{"formula": "orthorhombic MgMn3SeTe3", "sg": "Amm2, no. 38", "xc": "r²SCAN", "remark": "not the ground state", "atomic volume [Å³ per atom]": 31}
{"formula": "monoclinic SnPbGe2", "sg": "Cc, no. 9", "xc": "SevenNet-0 (machine-learned potential)", "formation energy per atom [eV per atom]": 0.1}